## LaSnH (space group Cmcm)
derived from r2SCAN, and from the RPA on the lowest face (on RPBE's orbitals, with r2SCAN's relaxation) results
Griffith fracture toughness (RPA): 0.438 MPa √m

## Li2PtO2 (space group Immm)
derived from r2SCAN, and from the RPA on the lowest face (on RPBE's orbitals, with r2SCAN's relaxation) results
Griffith fracture toughness (RPA): 0.42 MPa √m